| Crystal | Space group | Method | Density of electronic states g(E) within roughly 0.2 eV on either side of the Fermi level [states/eV per atom] | Average electron speed at the Fermi level [10⁵ m/s] | Spin polarization near the Fermi level [%] | Largest single-site spin moment (m_max) [μ_B] |
|---|---|---|---|---|---|---|
| Co1 Ni2 Pd1 | R3m, rhombohedral | DFT-r2SCAN | 1.028 | 3.327 | -69.43 | 2.062 |